First-principles data

RPBE at r2SCAN's lattice gives the vacancy-O pair (V_{Si}–Oᵢ) in β-silicon nitride (charge +3, C1 symmetry) an average distance between the defect O atom and 2 neighboring N atoms of 1.420 Å.